{"formula": "monoclinic HfS₃(001) grown on monoclinic MgWO₄(110)", "xc": "r2SCAN+rVV10", "separation work [J m-2]": 0.346, "closest atomic contact across the interface [Å]": 3.06, "interface dipole potential step ΔV [eV]": -0.595}
{"formula": "bcc Na(100) grown on cubic Yb(100)", "xc": "r2SCAN+rVV10", "separation work [J m-2]": 0.590, "closest atomic contact across the interface [Å]": 3.64}
{"formula": "body-centered tetragonal In(101) grown on tetragonal HfH₂(101)", "xc": "r2SCAN+rVV10", "separation work [J m-2]": 1.85, "closest atomic contact across the interface [Å]": 2.77, "work function of In minus that of HfH₂ [eV]": 0.180}
{"formula": "MAX-phase V₂GaC(0001) grown on hexagonal WC(11-20)", "xc": "r2SCAN+rVV10", "separation work [J m-2]": 6.17, "closest atomic contact across the interface [Å]": 2.26, "work function of V₂GaC minus that of WC [eV]": 0.115}
{"formula": "body-centered tetragonal In(101) grown on orthorhombic Zr₃AlN(010), fit 3", "xc": "r2SCAN+rVV10", "separation work [J m-2]": 2.93, "closest atomic contact across the interface [Å]": 3.06, "work function of In minus that of Zr₃AlN [eV]": -0.0767}
{"formula": "LaAlO₃(11−20) with a TiN(001) overlayer", "xc": "r2SCAN+rVV10", "remark": "this method failed a lab check: a work of adhesion's change between two substrates", "ideal work of separation (W_sep) [J m-2]": 1.14, "metal–substrate work of adhesion Wa (not exceeding 2σ_metal) [J m-2]": 1.14, "equilibrium wetting angle θeq [deg]": 111}
{"formula": "P-3m1 La2O2Se(0001) on R-3c Al2O3(01-12), fit 2", "xc": "r2SCAN+rVV10", "separation work [J m-2]": 2.18, "closest atomic contact across the interface [Å]": 1.83, "interface dipole potential step ΔV [eV]": -1.48}
{"formula": "Fm-3m Au(110) on P63/mmc Ru(10-10), fit 3", "xc": "r2SCAN+rVV10", "separation work [J m-2]": 3.30, "closest atomic contact across the interface [Å]": 2.65, "work function of Au minus that of Ru [eV]": 0.221}
{"formula": "I4/mcm SrS2(001) on I-42d CuInSe2(110)", "xc": "r2SCAN+rVV10", "separation work [J m-2]": 0.879, "closest atomic contact across the interface [Å]": 2.24}
{"formula": "orthorhombic Ru₅Si₃(010) grown on rhombohedral MgTiO₃(01-12)", "xc": "r2SCAN+rVV10", "remark": "this method failed a lab check: work of separation", "separation work [J m-2]": 1.36}
{"formula": "orthorhombic Ba₂ZnSb₂(110) grown on rhombohedral InSe(0001)", "xc": "r2SCAN+rVV10", "separation work [J m-2]": 0.341, "closest atomic contact across the interface [Å]": 3.30, "interface dipole potential step ΔV [eV]": -1.56}
{"formula": "Fd-3m PrMg2(110) on I-42d AgInS2(101)", "xc": "r2SCAN+rVV10", "remark": "this method failed a lab check: work of separation", "separation work [J m-2]": 2.40}
{"formula": "Fm-3m Al(100) on I-4 ZnIn2Se4(100)", "xc": "r2SCAN+rVV10", "remark": "this method failed a lab check: work of separation", "separation work [J m-2]": 0.725}
{"formula": "hexagonal Pd₂Ge(10-10) grown on bcc W(110)", "xc": "r2SCAN+rVV10", "separation work [J m-2]": 4.24, "closest atomic contact across the interface [Å]": 2.57, "work function of Pd₂Ge minus that of W [eV]": -0.315}
{"formula": "AlB2-type YSi₂(10-10) grown on tetragonal Si₃Ge(210) [diamond structure (310)], fit 4", "xc": "r2SCAN+rVV10", "remark": "this method failed a lab check: work of separation", "separation work [J m-2]": 1.93}
{"formula": "rhombohedral SmSI(0001) grown on rhombohedral LaCuO₂(01-12)", "xc": "r2SCAN+rVV10", "separation work [J m-2]": 0.288, "closest atomic contact across the interface [Å]": 3.48, "interface dipole potential step ΔV [eV]": -0.192}
{"formula": "tetragonal MoO₂(100) grown on rhombohedral LaAlO₃(10-14)", "xc": "r2SCAN+rVV10", "remark": "this method failed a lab check: work of separation", "separation work [J m-2]": 1.50}
{"formula": "Fm-3m TiC(100) on I-43d Th3P4(100)", "xc": "r2SCAN+rVV10", "remark": "this method failed a lab check: work of separation", "separation work [J m-2]": 1.34}
{"formula": "Fm-3m TiN(100) on P21/c ZrO2(110)", "xc": "r2SCAN+rVV10", "remark": "this method failed a lab check: work of separation", "separation work [J m-2]": 1.32}
{"formula": "P42/mnm SnO2(110) on Fd-3m Si(110)", "xc": "r2SCAN+rVV10", "separation work [J m-2]": 2.57, "closest atomic contact across the interface [Å]": 1.69, "interface dipole potential step ΔV [eV]": 0.864}
{"formula": "orthorhombic GeSe(001) grown on monoclinic BiVO₄(010)", "xc": "r2SCAN+rVV10", "separation work [J m-2]": 0.350, "closest atomic contact across the interface [Å]": 2.03, "interface dipole potential step ΔV [eV]": -0.576}
{"formula": "Pm-3m BaNbO3(100) on C2/m CuAl(001)", "xc": "r2SCAN+rVV10", "separation work [J m-2]": 2.17, "closest atomic contact across the interface [Å]": 1.98, "work function of BaNbO₃ minus that of CuAl [eV]": -2.14}
{"formula": "hexagonal Mg(10-10) grown on tetragonal Ba₄As₂O(001)", "xc": "r2SCAN+rVV10", "remark": "this method failed a lab check: work of separation", "separation work [J m-2]": 0.972}
{"formula": "P63/mcm Ta5N6(10-10) on Immm Rb2PtS2(001)", "xc": "r2SCAN+rVV10", "remark": "this method failed a lab check: work of separation", "separation work [J m-2]": 1.26}